Computed values

formula  symmetry  case  theory  remark  surface energy γ [J m⁻²]  expt.
ZrN (10-10) surface  No. 194  10.9 Å thick film  MACE-MPA-0 (machine-learned potential)  -  2.1  -
IrTe2 (010) surface  No. 12  4.0 Å thick film  MACE-MPA-0 (machine-learned potential)  -  0.6  -
gamma-MoC (11-20) surface  No. 187  5.8 Å thick film  PET-OMat-S (machine-learned potential)  -  3.4  -
ordered RuGe0.5Si0.5 (110) surface  No. 123  4.2 Å thick film  PBEsol  -  1.9  -
Sn2SSe  R-3m  (11-20) surface, 6.2 Å film  r2SCAN  doubtful: it includes the strain energy of another functional's geometry  0.5  -
TiTaRu2  P4/mmm  (110) surface, 8.7 Å film  PBEsol  -  2.6  -
4H hexagonal Ag (0001) surface  -  16.5 Å thick film  MS2  doubtful: it includes the strain energy of another functional's geometry  1.0  Ag (Fm-3m): mean surface energy 1.14 J/m² (crystal-vapour)
GaAl2PAs2 (11-20) surface  No. 156  4.0 Å thick film  r2SCAN+D3(BJ)  doubtful: it includes the strain energy of another functional's geometry  0.8  -
NaCl (001) surface  -  14.0 Å thick film  LDA  doubtful: it includes the strain energy of another functional's geometry  0.2  surface energy 0.3 J/m² ((001) face, extrapolated to 0 K, cleavage or contact angle)
GeSi2N4 (010) surface  No. 11  5.9 Å thick film  PBE  doubtful: it includes the strain energy of another functional's geometry  2.3  -
MnCuInAl  P4mm  (110) surface, 6.3 Å film  SevenNet-0 (machine-learned potential)  -  1.0  -
YScN2 (110) surface  No. 123  4.7 Å thick film  PET-MAD-S 1.6 (machine-learned potential)  -  1.1  -
NbCoSn  F-43m  (110) surface, 10.4 Å film  PET-OMat-S (machine-learned potential)  -  1.9  -
rock-salt RbCl (001) surface  -  16.7 Å thick film  PBE  -  0.1  -
PtPdSi2 (100) surface  No. 31  5.3 Å thick film  PET-OMAD-S (machine-learned potential)  -  1.6  -
Sn2CGe (11-20) surface  No. 156  3.9 Å thick film  PBEsol  doubtful: it includes the strain energy of another functional's geometry  0.5  -
Hf2Al3 (100) surface  No. 43  7.1 Å thick film  r2SCAN  -  1.9  -
ZrTiSi2  Pmc21  (010) surface, 5.2 Å film  PBE  -  2.2  -
Ag2CuAl (11-20) surface  No. 156  4.2 Å thick film  PBEsol  -  1.4  -
CrGeTe2 (100) surface  No. 58  10.2 Å thick film  LDA  doubtful: it includes the strain energy of another functional's geometry  0.6  -
InGaNAs (11-20) surface  No. 156  7.5 Å thick film  PBE+D3(BJ)  doubtful: it includes the strain energy of another functional's geometry  0.8  -
Si5C3Ge2 (100) surface  No. 5  15.3 Å thick film  PBEsol  doubtful: the cells may differ in a second way, such as a distortion that only some of them made, so their differences needn't come from the stated change  1.8  -
TiNbMo2  Imm2  (010) surface, 4.5 Å film  MACE-MPA-0 (machine-learned potential)  -  2.2  -
In2Ga2AlSb5  R3m  (11-20) surface, 6.8 Å film  BLYP  doubtful: it includes the strain energy of another functional's geometry  0.3  -